When CrB-type YGe is calculated with optB88-vdW (remark: doubtful: it includes the strain energy of another functional's geometry), the formation energy is -0.89 eV/atom.
We ran DFT (PBEsol) on Sc2SiSe in Cmcm, No. 63 and found that its formation energy is -1.33 eV/atom.
We ran hybrid DFT (HSE06) on Mo3NbTa2 in P4/mmm, No. 123 (remark: doubtful: it includes the strain energy of another functional's geometry) and found that its formation energy is -0.18 eV/atom.
In experiments on CdO (monteponite, Fm-3m), the formation enthalpy is -258.2 kJ/mol. We ran SevenNet-l3i5 (machine-learned potential) on wurtzite cadmium oxide and found that its formation energy is -1.01 eV/atom.
We ran DFT (LDA) on Al2Nb2Ti3 in R-3m, No. 166 (remark: doubtful: it includes the strain energy of another functional's geometry) and found that its formation energy is -0.21 eV/atom.
We ran rev-vdW-DF2 on Sn3S4Se2 in C2/m and found that its formation energy is -0.45 eV/atom.
We ran HSE06+D3(BJ) on PdPtSn2S8 in P-1 and found that its formation energy is -0.51 eV/atom.
When SnPtCa in P-62m, No. 189 is calculated with AM05 (remark: doubtful: it includes the strain energy of another functional's geometry), the formation energy is -0.87 eV/atom.
We ran DFT (PBEsol) on TaNiGa in I4mm and found that its formation energy is -0.33 eV/atom.
We ran DFT (r2SCAN) on LaAuIn in Pnma and found that its formation energy is -0.83 eV/atom.
When Sc3Bi2LaO9 in Cm, No. 8 is calculated with DFT (r2SCAN), the formation energy is -2.85 eV/atom.
We ran PET-OMat-S (machine-learned potential) on In4SiGeS10 in P1, No. 1 and found that its formation energy is -0.46 eV/atom.
When InGa4P3NSb in Cm is calculated with PET-OMat-S (machine-learned potential), the formation energy is -0.19 eV/atom.
We ran SCAN+rVV10 on HgRbF2Br in P21/m, No. 11 (remark: doubtful: it includes the strain energy of another functional's geometry) and found that its formation energy is -1.84 eV/atom.
When Sc2RuSn in P4/mmm is calculated with DFT (PBEsol), the formation energy is -0.64 eV/atom.
When Ga3CuBa2Ge4 in P-4m2, No. 115 is calculated with BEEF-vdW (remark: doubtful: it includes the strain energy of another functional's geometry), the formation energy is -0.33 eV/atom.